Task: estimate the HSE06 ΔSCF result for an O atom (bonded to 3 Si at 1.76 to 1.88 Å; 2.6 Å from the defect's centre; 1.6 Å into the Si from the interface) at interstitial H (charge +1; 0.5 Å into the amorphous SiO2 from the interface) in a stack of SiO$_{2}$-covered Si(001) (model #3) (remark: atoms' shifts narrowly missed their lab check; one small model of the interface; includes a wider rearrangement of the stack; includes this model's interface dipole).
Answer: core-level O 1s binding-energy shift (relative to the mean line inside the amorphous SiO2 without the defect) 0.58 eV

Q: What does DFT-HSE06 give for the Li interstitial in cubic scandium sesquioxide (#206) (remark: a lower state may be missing; the carriers may be the host's own; the host's gap may be too narrow; this method missed its lab check)?
A: The transition level above valence band (+1/0) is 5.45 eV and the transition level below conduction band (+1/0) is 0.26 eV.

Task: estimate the harmonic transition-state theory on RPBE//rev-vdW-DF2 result for CH$_{2}$OH* dissociation to CHOH* + H* on the TiN(100) surface exposing both N and Ti.
Answer: log10 of the forward rate constant in s⁻¹ (200 °C) -6.2, log10 of the forward rate constant in s⁻¹ (300 °C) -3.0, log10 of the forward rate constant in s⁻¹ (400 °C) -0.7 and log10 of the backward rate constant in s⁻¹ (300 °C, per site at unit coverages) 8.0

Task: estimate the HSE06 ΔSCF on r2SCAN+rVV10 geometries result for a C atom (in C10H24MoN3; bonded to 3 H and N; one of 2 alike) of the adsorbed product of the step Si-H* + Mo(NtBu)2(NMe2)2 → Si-Mo(NtBu)2(NMe2)* + HNMe2 on H/Si(100)-(2×1) (1 ML, one H per dimer atom) (coverage 0.85 per nm²) (remark: not checked against measurements; the product may have lower forms).
Answer: core-level C 1s binding-energy shift (relative to C bonded to 3 H and N in gaseous Mo(NtBu)2(NMe2)2) -0.14 eV

Task: estimate the DD-r2SCAN result for the Ir interstitial in gallium monoarsenide (net spin 1 μB at charge 0 and 0 μB at charge -1).
Answer: mass-weighted displacement ΔQ between the charge states (0/-1) 5.64 amu^½ Å and largest displacement of an atom between the charge states (0/-1) 0.31 Å

Task: estimate the r2SCAN+rVV10 result for initially bare Pt(111), after adsorbing 15.0 O per nm² (0.80 nm² cell) (remark: a rebuilt layer, which a real surface needn't reach; r2SCAN+rVV10's magnetism here may be an artefact).
Answer: mean Bader charge before the modification (surface Pt bonded to 1 O of the added atoms) -0.02 e, mean Bader charge after the modification (surface Pt bonded to 1 O of the added atoms) 0.31 e, mean length of the intact back bonds to Pt before the modification (surface Pt bonded to 1 O of the added atoms) 2.778 Å and mean length of the intact back bonds to Pt after the modification (surface Pt bonded to 1 O of the added atoms) 2.834 Å

Task: estimate the CCSD(T)//ωB97X-D3(BJ) result for the reaction RhF$_{2}$(g) + e⁻ → RhF(g) + F⁻(g) (remark: not checked against measurements).
Answer: thermochemical threshold energy at 0 K 1.14 eV

Task: estimate the HISS result for a V_As centre in the near-interface region of Al$_{2}$O$_{3}$ on cation-terminated In$_{0.5}$Ga$_{0.5}$As(001) (7.9 Å into the In0.5Ga0.5As from interface 2, the lower cation-terminated (001) face of In0.5Ga0.5As against Al2O3, at a site bonded to 2 Ga + 2 In) (remark: one site in one model; one charge is only metastable; the same calculation in HSE06 missed its lab check).
Answer: transition level above valence band of In0.5Ga0.5As (+3/+1) -0.15 eV, transition level above valence band of In0.5Ga0.5As (+2/+1) -0.42 eV, transition level above valence band of In0.5Ga0.5As (+1/0) 0.99 eV, transition level above valence band of In0.5Ga0.5As (+1/-1) 0.95 eV and transition level above valence band of In0.5Ga0.5As (0/-1) 0.90 eV

Q: What does transition-state theory on r2SCAN+rVV10 give for the reaction HfCp(NMe2)3 → Hf(C5H5)(NMe2)2* + NMe2* (HfCp(NMe2)3 = (cyclopentadienyl)tris(dimethylamido)hafnium) at a full inhibitor layer of iodoethane (bound by EtI → C2H5* + I*; 2.7 per nm²) on bare Cu(111) (1.48 nm² cell, gas at 10 Pa) (remark: not checked against measurements; a structure isn't fully relaxed; from a constrained structure, not a true saddle; the inhibitors move aside, over an unknown barrier; with estimated vibrations)?
A: The log10 of the prefactor of the reaction from the adsorbed state in s⁻¹ (250 °C) is 9.8 and the log10 of the rate constant of the reaction from the adsorbed state in s⁻¹ (250 °C) is -8.4.

Q: What does RPBE//rev-vdW-DF2 give for SiH$_{2}$CH$_{3}$ adsorbed on Si-terminated MnP-type RhSi(011) (axes b < a < c) (remark: the same calculation in rev-vdW-DF2 missed its lab check)?
A: The formation energy (against CH4(g), SiH4(g) and H2(g)) is -0.24 eV.

Q: What does PBE0-D3(BJ)/SMD//B3LYP-D4 give for Si-N bond scission by aqueous H$_{3}$PO$_{4}$ in Si(OH)$_{3}$-NH$_{2}$ (a model cluster for Si3N4) (4 further explicit waters, etchant at 1 mol/L, associative path) (remark: this method missed its lab check; the change with temperature is unreliable; ωB97M-V's Si-N barriers are far below those from measured etch rates)?
A: The log10 of the Eyring rate per bond in s⁻¹ (80 °C, 1 mol/L of etchant) is 9.5 and the log10 of the Eyring rate per bond in s⁻¹ (160 °C, 1 mol/L of etchant) is 9.8.

Task: estimate the PBE0-D3(BJ) result for gaseous HfCp2I2.
Answer: shortest Hf-C distance (centre to ligand) 2.464 Å, longest Hf-C distance (centre to ligand) 2.515 Å, Hf-I distance (centre to ligand) 2.798 Å, intrinsic atomic orbital charge on the central Hf 1.04 e and Bader charge on the central Hf 2.10 e